At the HSE06 on r²SCAN geometries level, an O atom (bonded to 2 In and 1 Ga; 3.27 Å from the defect) at interstitial H (charge -1; as H on metal; nearest metals Zn at 1.7 Å, Zn at 1.8 Å, Ga at 3.3 Å, In at 3.5 Å and In at 3.6 Å) in a-InGaZnO4 (low density, 5.24 g/cc) (remark: such values missed their lab check; a learned potential made the glass; usually not the lowest form at this charge; includes a lasting rearrangement of the glass) shows a ¹⁷O NMR quadrupolar coupling parameter C_Q of 6.04 MHz.